| crystal | space group | system | theory | remark | result |
|---|---|---|---|---|---|
| (100) In2Sn5 surface | Immm, no. 71 | 8.5 Å film | r²SCAN | doubtful | average DOS within approximately ±0.2 eV of the Fermi level 0.338 states/eV per atom |
| K4FeOsRu2O12 | R3m, no. 160 | - | GAM | doubtful: it includes the strain energy of another functional's geometry | heat of formation -0.94 eV/atom |
| (100) Sc5GeTe4 surface | I4/m, no. 87 | 13.7 Å film | r²SCAN | - | specific surface energy 0.83 J/m2 |
| Mg3LaRh8 | Cm, no. 8 | neutral Mg-on-Rh antisite defect (site 2 of 4), 36-atom cell, from the pure elements | HSE06 | doubtful: it includes the strain energy of another functional's geometry | formation energy -0.21 eV |
| MgSn3O4 | C2/m, no. 12 | isolated sheet, 2 layers | rev-vdW-DF2 | - | E_vac − E_VBM 4.80 eV |
| FeCo2Pt3Ni2 | P4mm, no. 99 | - | EAM (force field) | doubtful: it relaxed to a cell whose proportions differ from the given one's by over 8% | softest optical mode frequency at q = 0 (negative if unstable) 64.33 1/cm |
| YAgSe2 | P-3m1, no. 164 | - | optB88-vdW | doubtful: it includes the strain energy of another functional's geometry | heat of formation -1.32 eV/atom |
| Na3Ba3PBi2 | P31m, no. 157 | neutral Ba vacancy defect, 27-atom cell, from the pure elements | PBEsol | - | formation energy 3.47 eV |
| Sc2PdZn5 | P21/m, no. 11 | neutral Pd vacancy defect, 32-atom cell, from the pure elements | HSE06 | doubtful: it includes the strain energy of another functional's geometry | formation energy 1.73 eV |
| Hf4CuZn | P4/mmm, no. 123 | Fe dopant on a Cu site, 1 in 4 | PBEsol | - | average DOS within approximately ±0.4 eV of the Fermi level 0.694 states/eV per atom; electron spin polarization in an energy window around EF -0.17 %; net spin magnetic moment per cell 0.306 μ_B; largest on-site spin moment 0.482 μ_B |
| HfTiTa2Ge2 | I4mm | - | PBEsol | - | softest optical mode frequency at q = 0 (negative if unstable) 95.52 1/cm |
| Co3Ni | P-6m2, no. 187 | Fe dopant on a Co site (next to 9 Co and 3 Ni), 16.7% Fe | PBEsol | - | average DOS within approximately ±0.4 eV of the Fermi level 1.048 states/eV per atom; electron spin polarization in an energy window around EF -47.74 %; net spin magnetic moment per cell 11.62 μ_B; largest on-site spin moment 2.229 μ_B |